Calculated properties

r2SCAN molecular dynamics predicts that one impact of a neutral 50 eV Ar atom on α-quartz SiO2(0001), 9.7 geminal silanols/nm², after OH → Cl exchange of 9.7 per nm² (incidence: normal, impact parameters: 1.93 Å (Cl, 0.7 Å above origin) and 0.54 Å (O, 1.4 Å below origin), slab temperature: 0 K, depth origin: topmost host atom, positive downward) (remark: the slab is thin for this impact; one trajectory, not a mean) has a depth of the incident particle at 0.8 fs of -3.84 Å, a depth of the incident particle at 5 fs of -3.19 Å, a depth of the incident particle at 9.2 fs of -2.54 Å, a depth of the incident particle at 13.4 fs of -1.90 Å, a depth of the incident particle at 17.6 fs of -1.26 Å and a depth of the incident particle at 22 fs of -0.63 Å.

r2SCAN molecular dynamics predicts that one impact of a neutral 50 eV Ar atom on isolated graphene monolayer (incident perpendicular to a 0 K slab, targeted 0.1 Å from the middle of the widest opening between the top atoms, undeflected path passing 1.32 Å from one top C atom and 1.36 Å from another, depths positive below and negative above the uppermost host atom) (remark: one trajectory, not a mean) has a depth of the incident particle at 41.2 fs of 0.15 Å, a depth of the incident particle at 81.8 fs of 0.03 Å, a depth of the incident particle at 115.4 fs of -0.51 Å, a depth of the incident particle at 137.8 fs of -1.08 Å, a depth of the incident particle at 158.7 fs of -1.67 Å and a depth of the incident particle at 178.9 fs of -2.26 Å.

r2SCAN molecular dynamics gives one impact of a neutral 50 eV Ar atom on Cl/Si(100)-(2×1) (two Cl per dimer, one on each atom) (incident at 55° from the normal, on a line that passes 0.91 Å from Cl 1.9 Å above the top and 1.65 Å from Si 1.2 Å below the top, slab at 0 K, depths below the host's highest atom, negative above it) (remark: one trajectory, not a mean) a depth of the incident particle at 25.9 fs of -3.34 Å, a depth of the incident particle at 30.2 fs of -2.98 Å, a depth of the incident particle at 37 fs of -2.50 Å, a depth of the incident particle at 70.9 fs of -1.28 Å, a depth of the incident particle at 131.6 fs of 0.52 Å and a depth of the incident particle at 210.2 fs of -1.30 Å.

r2SCAN molecular dynamics gives one impact of a neutral 50 eV Ar atom on β-Si3N4 (0001) with 6.0 NH2 and 6.0 NH per square nanometre, in which 4.0 NH2 per square nanometre have been exchanged for F (θ = 0°, aim point 0.1 Å from the topmost Si atom, impact parameters 0.54 Å to H at 0.8 Å above the top and 0.95 Å to N at the top, T = 0 K, depth positive below the host's topmost atom and negative above) (remark: one trajectory, not a mean) a depth of the incident particle at 0.8 fs of -3.75 Å, a depth of the incident particle at 5 fs of -3.10 Å, a depth of the incident particle at 9.2 fs of -2.45 Å, a depth of the incident particle at 13.4 fs of -1.81 Å, a depth of the incident particle at 18 fs of -1.18 Å and a depth of the incident particle at 23.3 fs of -0.57 Å.